{"formula": "4H-carborundum", "sg": "P6_3mc", "case": "Cl-H pair (Cl_C–H_i), lowest-energy configuration for each charge state", "xc": "HSE06", "remark": "not checked against measurements", "minimum eigenvalue of the elastic dipole tensor P(q = +1), electron chemical potential at the VBM (positive for a defect that expands the host) [eV]": 17.6, "second-largest principal value of the elastic dipole tensor Pij at q = +1 with the Fermi level at the valence band edge (positive sign for expansion) [eV]": 21.6, "elastic dipole tensor, max. principal value (q = +1, EF at VBM, > 0 for expansion) [eV]": 22.9}
{"formula": "elementary step *Ti(NH3)Br2 → *Ti(HBr)(NH2)Br on the N/Ti-terminated (100) surface of TiN", "xc": "RPBE//rev-vdW-DF2", "remark": "this method puts whole depositions too far uphill", "surface reaction energy ΔE, each adsorbate in its own cell [eV]": 1.45}
{"formula": "bare W(110)", "case": "one impact of a neutral 25 eV Ar atom, incident along the normal, on a line that passes 1.57 Å from W at the top and 1.69 Å from W at the top, slab at 0 K, at the moment of the greatest force on the projectile", "xc": "PBEsol on r²SCAN geometries", "remark": "not checked against measurements; one trajectory, not a mean", "potential energy V (zero for the slab at rest with the projectile far away) [eV]": 14.49}
{"formula": "monoclinic (P21/c) ZrO2 with La on 6.25% of the cation sites and V on 6.25% of the cation sites", "case": "stress-free, one quasi-random Zr28La2V2O64 cell", "xc": "r2SCAN", "average clamped static dielectric constant": 22.9, "lowest principal static κ at fixed strain": 17.6, "intermediate principal clamped static permittivity ε^S": 23.9, "largest principal static εr at constant strain": 27.2}
{"formula": "tungstenite (tungsten(IV) sulfide)", "sg": "P6_3/mmc", "case": "C-H pair (C_S–H_i), 2H polytype, at the measured lattice, charge -1, atom: W with 1 C at 2.11 Å and 5 S at 2.40 to 2.41 Å, 2.1 Å from the defect", "xc": "PBEsol ΔSCF on r²SCAN geometries", "remark": "such values missed their lab check, which had only other elements", "W 4f XPS chemical shift relative to the defect-free host [eV]": -0.69}
{"formula": "the gas-phase dissociative ionization e⁻ + SiMe2(OH)2 → SiMe2(OH) + OH⁺ + 2 e⁻", "xc": "ωB97M-V//ωB97X-D3(BJ)", "remark": "not checked against measurements", "thermodynamic threshold (T = 0 K) [eV]": 18.77}
{"formula": "clean (111) facet of Cu", "case": "reaction Ru(EtCp)2 → C14H17Ru* + H* (by C-H scission; Ru(EtCp)2 = bis(ethylcyclopentadienyl)ruthenium) at a full inhibitor layer of 1-octanethiol (bound by OctSH → C8H17S* + ½ H2; 6.1 per nm²), 1.48 nm² periodic slab, gas held at 10 Pa", "xc": "transition-state theory on rev-vdW-DF2//r²SCAN+rVV10", "remark": "not checked against measurements; a structure isn't fully relaxed; a surface atom is drawn up, over an unknown barrier; from a constrained structure, not a true saddle; the final products' energy is unknown; with estimated vibrations", "log10 of the site-normalized net reaction rate in s⁻¹ at 150 °C, with competing channels neglected": -108.6, "log10 of the site-normalized net reaction rate in s⁻¹ at 250 °C, with competing channels neglected": -88.0, "log10 of the site-normalized net reaction rate in s⁻¹ at 350 °C, with competing channels neglected": -73.9}
{"formula": "Cu2O(100) model of the Cu native oxide, with 5.6 bridging OH sites per nm²", "case": "reaction Ru(EtCp)(NC4H4) → C11H12NRu* + H* (by C-H scission; Ru(EtCp)(NC4H4) = (ethylcyclopentadienyl)(pyrrolyl)ruthenium), slab cell with a surface area of 1.43 nm²", "xc": "HSE06-D3(BJ)//r²SCAN+rVV10", "remark": "not checked against measurements", "energy of the adsorbed products relative to the separated reactants [eV]": -0.41}
{"formula": "the reaction Sc(acac)3(g) + 6 AlH3(N(CH3)3)(g) → Al3Sc(s) + 3 AlH2(acac)(g) + 6 N(CH3)3(g) + 6 H2(g)", "case": "acac: acetylacetonate", "xc": "ωB97M(2) with measured sublimation enthalpies and rev-vdW-DF2's formation energy of the solid", "remark": "the same calculation in ωB97M-V missed its lab check", "enthalpy of reaction at 298 K [eV]": 1.58}
{"formula": "bare AlN(10-10) surface", "case": "C atom (in C5H7O2; bonded to O and 2 C, and to N of the surface) of reacted acetylacetone (enol) (split into C5H7O2 (on Al and N) and H (on N)), 1.08 nm⁻² coverage", "xc": "PBEsol ΔSCF on r²SCAN+rVV10 geometries", "remark": "not checked against measurements; other products may be lower", "C 1s core-level shift relative to C bonded to O and 2 C in gas-phase Hacac (heavy-atom neighbors at 1.25, 1.43 and 1.50 Å) [eV]": -1.20}
{"formula": "amorphous InGaZnO4 (a-InGaZnO4)", "case": "O atom (bonded to 4 In; 3.72 Å from the defect) at an O vacancy holding two H (charge 0; as two H on metals; the missing O was bonded to 3 In and 1 Zn; nearest metals In at 2.1 Å, In at 2.3 Å, Zn at 2.3 Å, In at 2.4 Å and Zn at 2.9 Å)", "xc": "r2SCAN", "remark": "not checked against measurements; a learned potential made the glass; includes a lasting rearrangement of the glass; with the core hole its sign may differ", "initial-state ΔBE(O 1s) vs. the O mean in the defect-free film [eV]": -0.13, "O 1s BE shift (initial state only, same atom, defective minus pristine) [eV]": -0.42}
{"formula": "anatase TiO2", "sg": "I41/amd", "case": "interstitial Mo", "xc": "DD-RSH-CAM", "remark": "a lower state may be missing; less sure for a partly filled d or f shell; an unsure finite-size correction; this method missed its lab check", "(5+/6+) charge transition level above the VBM [eV]": 2.16, "(5+/6+) charge transition level below the CBM [eV]": 2.50}
{"formula": "adsorbed CF2 on amorphous SiO2 at an OH coverage of 4.1 groups per nm²", "case": "non-dissociative adsorption, θ = 0.69 nm⁻²", "xc": "CCSD(T)-corrected RPA+rSE//r²SCAN+rVV10", "remark": "not checked against measurements; one small patch, and a learned potential made the glass; the surface is metastable, as it has a lower form; at best metastable, as a reacted form is lower in r2SCAN+rVV10", "adsorption energy, negative when adsorption is favourable [eV]": -0.44}
{"formula": "cubic SiC (3C, F-43m) with 3.7% of the silicon atoms replaced by arsenic (1.8×10²¹ cm⁻³)", "case": "without spin-orbit coupling, periodic arrangement of neutral dopant atoms, undoped bulk r2SCAN cell dimensions", "xc": "LAK on r²SCAN geometries", "remark": "not checked against measurements", "Fermi level relative to the conduction band minimum [eV]": 0.688}
{"formula": "the (21-33) twin boundary in hcp Zr", "xc": "PBEsol", "remark": "not checked against measurements; may depend on the cell's size", "work of separation, W_sep [J/m2]": 3.16}
{"formula": "a-InGaO (In:Ga = 1:2)", "case": "O atom (of a hydroxyl; neighbours Ga at 1.89 Å (which has 4 O), Ga at 2.00 Å (5 O); H at 0.973 Å; 0.97 Å from the defect) at an O vacancy holding two H (charge +2; as one H on metal and a hydroxyl; the missing O was bonded to 4 Ga; nearest metals Ga at 1.8 Å, Ga at 2.0 Å, Ga at 2.2 Å, Ga at 2.2 Å and Ga at 3.3 Å)", "xc": "LAK on r²SCAN geometries", "remark": "such values missed their lab check; a learned potential made the glass", "¹⁷O C_Q [MHz]": 7.37, "quadrupolar asymmetry parameter ηQ": 0.70}
{"formula": "amorphous In-Ga-Zn oxide (In:Ga:Zn = 1:1:2)", "case": "defect-free, quenched sample 4", "xc": "HSE06 ΔSCF on r²SCAN geometries", "remark": "such values missed their lab check; a learned potential made the glass", "offset of the average oxygen 1s minus indium 3d binding-energy difference from the crystalline In2O3 value [eV]": 0.10, "average O 1s − Ga 2p core-level binding energy difference minus that of crystalline β-Ga2O3 [eV]": -0.10, "offset of the average oxygen 1s minus zinc 2p binding-energy difference from the crystalline ZnO value [eV]": -0.29}
{"formula": "HF + SiH(OH)(SiH3)2 → SiHF(SiH3)2 + H2O (in water)", "case": "non-ionized species at 1 mol·L⁻¹ in pure water, solvent not modeled explicitly", "xc": "ωB97M-V/C-PCM//B3LYP-D4", "remark": "checked against only a few measurements", "Gibbs free energy of reaction at 25 °C [kJ/mol]": -29.2}
{"formula": "substitutional Al_Ti at the 180° domain boundary on (100) in tetragonal PbTiO3", "case": "strained to match SrTiO3 in a and b, defect carrying charge -1 at (0.5, 0.5, 0.5) in units of the non-polar parent's lattice vectors, sheet density of one defect per 65 Å² of wall, wall translated with a flat profile", "xc": "LDA on r²SCAN+rVV10 geometries", "remark": "not checked against measurements; uncorrected for its images' field, which can attract the wall; may not be converged with the cell's length", "activation energy of the single wall step that crosses the defect, taken in the easier direction [eV]": 0.253, "activation energy for the domain wall to step through the defect (harder direction) [eV]": 0.253, "overall migration barrier of the domain wall past the defect in the easier direction [eV]": 0.484, "overall barrier to wall passage through the defect, higher-barrier direction [eV]": 0.486}
{"formula": "the aqueous cleavage of the Si-Si bond of Si(OH)3-SiH3 (a cluster model of silicon) by HF with acetic acid", "case": "3 further explicit waters, etchant at 1 mol/L, its parts already together, associative path", "xc": "LC-ωPBE-D3(BJ)/SMD//B3LYP-D4", "remark": "this method missed its lab check", "Gibbs free energy of activation ΔG‡ at 25 °C for the greatest climb from the reactants or any previously reached minimum [kJ/mol]": 87.4, "log10(k_Eyring/s⁻¹) per bond at 25 °C with 1 mol/L pre-associated etchant": -2.5}
{"formula": "second transition state in the aqueous oxidation of the Ge-Si bond of Ge(OSiH3)(SiH3)2-SiH3 (a cluster model of SiGe under its native oxide) by peracetic acid", "case": "3 further explicit waters, etchant at 1 mol/L, multistep oxidation; at this point: Ge-O forms, Ge-Si breaks, O-O breaks and H transfer", "xc": "B3LYP-D4/C-PCM", "interatomic distance r(Ge-Si) for the bond to the departing group [Å]": 2.478, "abs(ν_imag) [1/cm]": 419, "germanium–oxygen separation along the forming bond [Å]": 2.711, "entering group–reaction centre–leaving group angle [deg]": 40}
{"formula": "single interstitial Ru atom in a-GeSe2", "case": "charge -1, Fermi level at the gap centre, ⟨lowest-energy site⟩ averaged over the simulation cells", "xc": "r²SCAN+rVV10 on r²SCAN geometries", "remark": "not checked against measurements; a learned potential made the glass; the guest binds to a flaw of the glass in some cells; an electronic state is unsure", "formation energy in the Ru-rich limit (bulk Ru reference) [eV]": 0.04, "solution energy relative to a free Ru atom [eV]": -6.63}
{"formula": "OH⁻-induced rupture of the Ge–Ge bond in the model SiGe cluster Ge(SiH3)2(OH)-GeH3 in water", "case": "1 M etchant, 3 more waters treated explicitly, associative channel", "xc": "ωB97M-V/SMD//B3LYP-D4", "remark": "this method missed its lab check", "Gibbs free energy of the reactant complex relative to the separated reactants at 25 °C [kJ/mol]": 11.9, "G_rel of the Ge–O bond-forming, H-transfer transition state TS1 (25 °C, zero at separated reactants) [kJ/mol]": 31.8, "Gibbs free energy at 25 °C of adduct intermediate Int1 referenced to the infinitely separated reactants [kJ/mol]": 28.8, "free energy of the Ge–Ge cleavage transition state TS2 at 25 °C relative to the reactants at infinite separation [kJ/mol]": 91.9, "G_rel of intermediate 2 after bond scission and attachment of a new group to the center (25 °C, reference: separated reactants) [kJ/mol]": 56.3, "G_rel of the 3rd TS (H transfer, T = 25 °C, zero at separated reactants) [kJ/mol]": 84.7}
{"formula": "bixbyite In2O3", "sg": "Ia-3", "case": "Zn on In's site next to interstitial H, charge 0, on the In site with 6 O at 2.13 to 2.23 Å, atom: O with 1 H at 1.01 Å, 3 In at 2.22 to 2.50 Å, 1 Zn at 2.38 Å and 1 O at 2.61 Å, 1.0 Å from the defect", "xc": "PBEsol ΔSCF on r²SCAN geometries", "remark": "such values missed their lab check", "O 1s XPS chemical shift relative to the defect-free host [eV]": 1.11}
{"formula": "periodic (001) heterostructure of alternating B1-phase MgO and BeO layers", "case": "alternating 1 and 1 cation planes, zero stress", "xc": "r²SCAN+rVV10", "remark": "not checked against measurements; the rock-salt cell is probably only metastable", "formation energy from 0.5 MgO (rock salt) + 0.5 BeO (wurtzite) [meV per formula unit]": 483.3}
{"formula": "Mo substituting for Si at the coincidence interface of tetragonal MoSi2(110) with β-Si3N4(0001)", "case": "substituting on the most compressed Si site, one antisite atom per 0.53 nm², matched at 3:1 surface cells, rotated by 29.9°, Si3N4 strained by 3.1% and 2.8%", "xc": "r2SCAN", "remark": "not checked against measurements; an idealized interface, with no sites tried inside the Si3N4", "bulk-to-segregation-site energy difference for the solute, substitutional in bulk MoSi2 as reference (negative = exothermic segregation) [eV]": -3.35}
{"formula": "amorphous In-Ga oxide (In:Ga = 1:1)", "case": "In atom (neighbours O at 2.00, 2.05, 2.07 and 2.11 Å; nearest metal In at 3.16 Å; 2.55 Å from the defect) at interstitial H (charge +1; as a hydroxyl; nearest metals In at 2.6 Å, In at 2.7 Å, Ga at 2.8 Å, In at 2.8 Å and Ga at 2.9 Å)", "xc": "HSE06 on r²SCAN geometries", "remark": "such values missed their lab check, which had only other elements; a learned potential made the glass", "¹¹⁵In quadrupolar coupling constant C_Q [MHz]": 317, "quadrupolar asymmetry parameter ηQ": 0.45}
{"formula": "redox pair [CoF2(H2O)4]⁺/[CoF2(H2O)4]⁰ (aqueous, n = 1)", "xc": "ωB97M-V/SMD//B3LYP-D4 with no outer waters and a literature proton hydration energy", "remark": "this method missed its lab check; the method's mean absolute error on like measurements is 0.49 V", "E°_red (vs. SHE) [V]": 1.84}
{"formula": "alpha-aluminum(III) oxide", "case": "P at the O position (PO), N↑ − N↓ equivalent to 1 μB at q = +4 and 0 μB at q = +3", "xc": "r2SCAN", "remark": "it has rearranged away from the named sites; an unsure charge correction; such energies were too low in their lab check", "vertical emission energy for radiative electron capture at charge state +4 [eV]": 3.17, "E_abs for electron photoemission to the conduction band from q = +3 (vertical) [eV]": 6.53, "vertical emission energy for radiative capture of a hole by the defect in charge state +3 [eV]": 0.62, "vertical optical ionization energy, hole to the valence band, initial charge state +4 [eV]": 3.98}
{"formula": "HfZrO4", "sg": "Pc", "case": "W on Hf's site next to a vacancy of Zr, an ordered alloy, in its lowest form at each charge", "xc": "DD-r²SCAN", "remark": "not checked against measurements", "Ω_rel for q = -4 with EF at the valence-band maximum [Å^3]": 8.0, "Ω_rel for q = -4 with EF at the conduction-band minimum [Å^3]": -0.7}
{"formula": "gaseous BMe2I", "case": "name: iododimethylborane", "xc": "CCSD(T)//ωB97X-D3(BJ)", "remark": "not checked against measurements; the ion is at best metastable", "electron affinity (adiabatic) [eV]": 0.07, "vertical electron detachment energy of the anion [eV]": 0.91}
{"formula": "Ni3 Ta1", "sg": "Pmmn", "case": "at the r2SCAN equilibrium geometry, lattice constants ordered a < c < b", "xc": "r²SCAN+SOC + Boltzmann transport with a constant mean free path", "remark": "not checked against measurements", "orbital contribution to the transverse MR ratio (3-axis avg., B·λ = 100 T·nm) [%]": 1.0, "orbital contribution to the transverse MR ratio (3-axis avg., B·λ = 1000 T·nm) [%]": 34, "longitudinal orbital MR ratio [ρ(B) − ρ(0)]/ρ(0) at Bℓ = 100 T nm, three-axis mean [%]": 0.26, "longitudinal orbital MR ratio [ρ(B) − ρ(0)]/ρ(0) at Bℓ = 1000 T nm, three-axis mean [%]": 5.7}